HSE06 gives rhombohedral La2GeI2 (R-3m) a calculated band gap of 0.7 eV.
HSE06 gives trigonal Cs2BiReO6 (P3m1) a calculated band gap of 4.0 eV.